At the RPBE on rescaled rev-vdW-DF2 geometries level, one tungsten atom incorporated on the silicon sublattice of CoSi2 at 1.9 Å below the Co/Si-terminated (110) face (remark: the same calculation in rev-vdW-DF2 missed its lab check on pure metals) shows an E_sub (W replacing Si, solid W and Si as references) of 0.80 eV and a segregation energy ΔE_seg referenced to a like site 3.8 Å beneath the surface (negative values favour this site) of -0.19 eV.
According to rev-vdW-DF2, N(CH3)2-precovered Mo(110) (2.7 N(CH3)2 per nm²) with adsorbed SiH3SiH2 (lateral cell area: 1.12 nm²) (remark: this method missed its lab check on clean surfaces; the layer rearranges into a higher form than its reference, and a lower one may exist; an adsorbate has partly split; an adsorbed state may be short-lived) has a formation energy ΔEf with respect to gaseous SiH4 and H2 of -2.94 eV and a change in adsorption energy relative to the clean surface (positive = weaker binding) of -0.70 eV.
According to PBEsol, the band of the Si-Cl stretch of Cl bonded to Si (mixed with the motion of the slab's own bonds; one mode per cell) at the reacting site after the step MoO2Cl2 → MoO2Cl* + Cl* on bare Si(100), with buckled dimers (p(2×2)) (1.2 nm² cell) (remark: not checked against measurements; the product may have lower forms) has an integrated IR absorption intensity per cell, polarised along the surface normal of 12 km/mol.
According to RPBE-D3//r2SCAN+rVV10, N2H4 adsorbed on Si0.5Ge0.5(100)-(2×1), with one H on each dimer atom (coverage 0.82 per nm², intact) (remark: not checked against measurements; one random arrangement of the alloy) has an adsorption energy, negative when adsorption is favourable of -0.29 eV.
At the harmonic transition-state theory on r2SCAN+rVV10//rev-vdW-DF2 level, the reaction Mo(NH2)Cl2* → MoCl2* + NH2* on Mo/N-terminated β-Mo2N(001) (remark: the same calculation in rev-vdW-DF2 missed its lab check on barriers) shows a log10(k1/s⁻¹), forward step, T = 200 °C of 5.4, a log10(k1/s⁻¹), forward step, T = 300 °C of 6.8, a log10(k1/s⁻¹), forward step, T = 400 °C of 7.7 and a log10 of the reverse rate coefficient in s⁻¹ per surface site at 300 °C, for unit coverages of the reacting species of 8.5.
According to r2SCAN, Mn at the Σ5 (001) twist grain boundary in fcc Rh (substituting for Rh, 1.38 solute atoms per nm²) has a shortest Mn-Rh contact of 2.74 Å, a Bader-analysis charge state of the manganese solute (negative = electrons gained) of 0.92 e, a Δδn (normal expansion, relative to clean GB) of 0.01 Å and a magnetic moment at the Mn solute site of 3.96 Bohr magnetons.
At the r2SCAN-D4/SMD//B3LYP-D4 with no outer waters level, the aqueous conversion of [CoCl(H2O)5]⁺ (octahedral, quartet) to [CoCl(H2O)4]⁺ (trigonal bipyramidal, quartet) (H₂O(l) used to balance the equation) (remark: not checked against measurements) shows a ΔG° at 25 °C of 13.1 kJ/mol.
According to r2SCAN, an interstitial Ti atom in monoclinic HfO2 (space group No. 14) (net magnetization 1 μB (q = -1), 0 μB (q = -2)) (remark: one charge would lose its carrier to a band; the host also self-traps holes; such values missed their lab check) has a luminescence band width at 0 K for capture of a hole by the defect with charge -2 of 0.41 eV.
According to r2SCAN-D4//PBE0-D3(BJ), the gas-phase reaction cyclo[C(CH2CH3)CH2CH2CH2CH2CH] → cyclo[C(CH2CH3)CH2CH2CH2CHCH] + H (remark: not checked against measurements) has a 298 K enthalpy of reaction of 319.6 kJ/mol.
According to RPBE on r2SCAN geometries, vacancy-assisted Ti migration in Ru (space group No. 194) (on the Ru sublattice, in a pair with one Ru vacancy) (remark: not checked against measurements) has a migration barrier in all three dimensions of 2.11 eV, a peak energy of the highest impurity–vacancy exchange step, measured from the most strongly bound impurity–vacancy pair of 0.65 eV and an Eb(solute–vacancy), with Eb > 0 for attraction of 0.10 eV.
According to HSE06 on r2SCAN geometries, an O atom (bonded to 1 In, 1 Ga and 1 Zn at 1.83 to 2.12 Å) in amorphous InGaZnO4 of low density (5.53 g/cm³) (defect-free, quenched sample 5) (remark: such values missed their lab check; a learned potential made the glass) has a ¹⁷O C_Q of 5.45 MHz.
At the r2SCAN ΔSCF on r2SCAN+rVV10 geometries level, a surface O atom (bonded to H, O and Zr; donating an H bond to F; 0.2 Å above the adsorbate-free surface's top heavy atom) beside reacted F2 (split into 2 × F (on Zr)) on hydroxylated monoclinic ZrO2(-111) surface (4.5 bridging OH/nm²) (θ = 0.75 nm⁻²) (remark: its lab check passed, but had no case like this; other products may be lower) shows an initial-state contribution to the O 1s core-level shift relative to the substrate peak of 3.07 eV.
At the HSE06 on r2SCAN geometries level, Si3Ge (space group P-4m2) with 12.5% of the Ge atoms replaced by Bi (1.5×10²¹ cm⁻³) (ordered-alloy model without spin-orbit coupling, periodic arrangement of neutral dopant atoms, undoped bulk r2SCAN cell dimensions) (remark: not checked against measurements; the Fermi level is uncertain; the sampled k-points may miss some valleys) shows an εF − εc of 0.758 eV.
According to r2SCAN, V_O–2F complex near the interface of a-HfO2 on a-InGa3Zn2O8 (in the amorphous HfO2, 1.0 Å away from interface 1) (remark: one site in one model; includes a wider rearrangement of the stack; a lower structure may be missing; not checked against measurements) has a ΔE_pass relative to F2 molecules, EF at mid-gap of a-InGa3Zn2O8 (negative = exothermic) of -6.33 eV and a passivation reaction energy using 2 HF as the source and giving off H2 (negative for exothermic), with EF at mid-gap of amorphous InGa3Zn2O8 of -0.70 eV.
According to transition-state theory on rev-vdW-DF2//r2SCAN+rVV10, the reaction O-H* + Ti(NMe2)4 → O-Ti(NMe2)3* + HNMe2 (Ti(NMe2)4 = tetrakis(dimethylamido)titanium) at a full inhibitor layer of acetic acid (bound by AcOH + OH* → C2H3O2* + H2O; 3.4 per nm²), less one molecule per cell, on amorphous SiO2 surface bearing 4.1 OH groups per nm² (surface cell area 1.45 nm², p = 10 Pa) (remark: not checked against measurements; from a constrained structure, not a true saddle; one patch of a glass that a learned potential made; the slab has a lower form; with estimated vibrations) has a lg(k/s⁻¹) for the reaction starting from the adsorbed state, 250 °C of 10.1, a common logarithm of the rate coefficient for the reverse process (per second) at 250 °C of 6.1 and a log10 of the reaction probability at 250 °C of -3.0.
At the r2SCAN + Boltzmann transport with a constant mean free path level, HgCd2 (space group I4/mmm) (r2SCAN structure) (remark: not checked against measurements) shows a relative resistivity change in a transverse magnetic field (orbital effect, averaged over three axes, B times mean free path of 100 T nm) of 2.2 %, a relative resistivity change in a transverse magnetic field (orbital effect, averaged over three axes, B times mean free path of 1000 T nm) of 46 %, a longitudinal Lorentz-force magnetoresistance Δρ/ρ0 (three-axis mean, B × mean free path = 100 T nm) of 1.6 % and a longitudinal Lorentz-force magnetoresistance Δρ/ρ0 (three-axis mean, B × mean free path = 1000 T nm) of 24 %.
According to RPBE on r2SCAN+rVV10 geometries, one Pd atom on free-standing monolayer 1H-MoSe2 with two Se vacancies, one in each face and as close as they can be (remark: not checked against measurements) has a penetration barrier through the sheet from the landing site of 2.83 eV.
According to r2SCAN+rVV10, one CH4 molecule in a-Si:H supercell of composition H12Si108 (hydrogen atomic fraction 10%) (at one cell's bottleneck, in a ring of 11 Si atoms, centred 0.84 Å from the nearest atom of the undisturbed glass, closest contact H to H 1.86 Å, at the transition state) (remark: a learned potential made the glass) has a highest harmonic frequency of the guest (host atoms fixed) of 3200 cm⁻¹, a harmonic wavenumber ν̃ of the 2nd highest guest mode in a rigid glass matrix of 3150 cm⁻¹, a 3rd highest harmonic frequency from the guest-only partial Hessian of 3140 cm⁻¹, a guest harm. vib. freq. (4th highest, glass fixed) of 3010 cm⁻¹, a guest harm. vib. freq. (5th highest, glass fixed) of 1510 cm⁻¹ and a guest harm. vib. freq. (6th highest, glass fixed) of 1480 cm⁻¹.
According to r2SCAN, a complex of N on the As site and an interstitial H atom in GaAs (minimum-energy configuration at every charge state) has a defect relaxation volume for q = 0 of -10.9 Å^3, a strain derivative of the formation energy in charge state 0 under tensile biaxial strain in the (001) plane of 57 meV/%, a rate of change of the formation energy with uniaxial-stress tensile strain along [110], q = 0, lowest value over orientations of -18 meV/% and a maximum ∂E_form/∂ε over orientations, uniaxial tension along [110] with lateral relaxation, charge state 0 of 73 meV/%.
According to DD-PBE0 on HSE06 geometries, O at a substitutional site in cubic diamond (C) (charge +1, spin 1/2, about C3v symmetry, nucleus: C with 4 C at 1.48 to 1.54 Å, 1.48 Å from the atom with the most spin, mean of 3 alike) has an A_iso(¹³C) of -25.7 MHz, a b(¹³C) (where A∥ = a + 2b) of 1.22 MHz and an integrated spin magnetization in the atom's Voronoi volume of -0.001 electrons.
At the HISS level, an N dangling bond (backed by three Ga) near the interface of Al2O3 on GaN(0001) (1.3 Å from the Al2O3/N-face GaN(000-1) interface (interface 2), on the GaN side) (remark: one site in one model; shallow levels aren't counted) shows a stable charge state q at EF = EV (GaN) of 0.00 e and a stable defect charge state at EF = EC of GaN of -1 e.
At the r2SCAN+rVV10 level, dicobalt hexacarbonyl tert-butylacetylene adsorbed on bare cubic TaN(100), distorted (adsorbed as the whole molecule, 0.65 per square nanometre) (remark: this method missed its lab check; a lower magnetic state wasn't used; partly dissociated, with a bond stretched by over 18%; the thin slab distorts; the surface is metastable, as it has a lower form) shows an adsorption energy, negative when adsorption is favourable of -5.34 eV.
According to r2SCAN+rVV10, the reaction Co* + 2 Cl* + H2(g) → Co vacancy + CoHCl(g) + HCl(g) at a top Co atom (originally bonded to 5 Cl) on (10-14) surface of CoCl2 (A = 1.49 nm² per surface cell) (remark: this method missed its lab check on which materials etch; a structure isn't fully relaxed) has an overall reaction energy per atom removed of 4.56 eV.
According to HSE06-D3(BJ)//r2SCAN+rVV10, the reaction H* + H* → H2(g) (recombinative desorption) at the two atoms of one dimer (In-H and P-H) on otherwise pristine InP(001)-2×4 in the mixed-dimer model (lateral cell area of 2.77 nm²) (remark: r2SCAN+rVV10 missed its lab check on barriers) has an activation barrier of 1.42 eV and a reverse activation energy from the adsorbed products of 1.08 eV.